Calculated properties

Crystal	Symmetry	System	Method	Remark	Result	measured
CeTh7O16	R-3m	-	r²SCAN, of the electrons alone, at long wavelengths	-	birefringence 0.018; refractive index 2.191	-
Th-Pt compound ThPt3	No. 63	-	r²SCAN	-	volume 20 Å³ per atom	-
BeGeAsP	Cc	(010) surface, slab: large	the study of adsorption in HSE06 (starting from r²SCAN's structures)	-	adsorption energy of CO by HSE06 -0.66 eV	-
LiGa3O2N2	No. 26	-	HSE	-	volume 11 Å³ per atom	-
Na2NbSi4O11	No. 87	-	r²SCAN	the magnetic order is undecided	net moment 0.0 μB per atom	-
In4SbAsP2	I-4	(100) surface	r²SCAN+rVV10	-	surface energy 0.9 J/m²	-
(1 0 0)-oriented Se8S surface	No. 5	-	r²SCAN+rVV10	-	ionization potential 5.3 eV	-
NaCuS (sodium copper sulfide)	No. 194	(11-24) slab	the study of adsorption in HSE06 (starting from r²SCAN's structures)	-	adsorption energy of CO by HSE06 -0.45 eV	-
Lu2Sc2C3	I213	-	r²SCAN+rVV10	-	bulk modulus 101 GPa	-
Lu-Sc-Pd compound LuScPd	No. 141	-	r²SCAN	-	net moment 0.0 μB per atom	-
K2O2 (potassium oxide)	No. 189	-	r²SCAN	-	density 2.56 g/cm³; energy above competing phases 26 meV/atom; cohesive energy 3.00 eV/atom	K2O2 (Cmce): density 2.4 g/cm³
CaLaNiN (calcium lanthanum nickel nitride)	No. 63	-	r²SCAN	-	net moment 0.0 μB per atom	-
BaCuGe (barium copper germanide)	No. 198	(1 0 0) slab	r²SCAN+rVV10	-	surface energy 0.9 J/m²	-
SrC2 (strontium carbide)	No. 131	-	r²SCAN	-	energy of formation 0.0 eV per atom	SrC2 (I4/mmm): formation enthalpy -18 kcal/mol (298 K)
Gd(OH)Se	No. 11	-	r²SCAN	-	net moment 0.0 μB per atom	-
SrRu2Ge2 (strontium ruthenium germanide)	No. 139	(0 0 1) slab, alternate slab termination	r²SCAN	-	surface energy 1.1 J/m²	-
Ni15Ir8B6 (nickel iridium boride)	No. 225	-	r²SCAN	-	volume 11 Å³ per atom	-
BaTi6O13 (barium titanium oxide)	No. 2	-	r²SCAN	-	energy of formation -3.4 eV per atom	-
CrO(PO4)	P4/n	ion: H, by: interstitial, directions: 3	a search for hops corrected in HSE06 (with a learned potential, which alone relaxed some or all structures)	-	migration barrier for interstitial H in all three directions, by HSE06 0.18 eV	-
HfGaAlGe (hafnium gallium aluminum germanide)	No. 119	(1 1 0) slab	r²SCAN	-	work function 4.2 eV	-
Li2SrRuSi (lithium strontium ruthenium silicide)	No. 129	(0 0 1) slab, alternate slab termination	r²SCAN	-	surface energy 0.5 J/m²	-
(0 1 0)-oriented TiSi39C40 surface	No. 6	-	r²SCAN	on the TiSi3C4 side of (010), C next to Ti, H to C and Ti	barrier to splitting gaseous CH4 in r2SCAN 0.46 eV; barrier to splitting adsorbed CH4 in r2SCAN 0.83 eV; transition-state energy for splitting CH4 in r2SCAN 0.46 eV	-
YWN3 (yttrium tungsten nitride)	No. 161	-	r²SCAN	-	net moment 0.0 μB per atom	-
AgAu2Sc2InO6	No. 12	-	r²SCAN	-	volume 14 Å³ per atom	-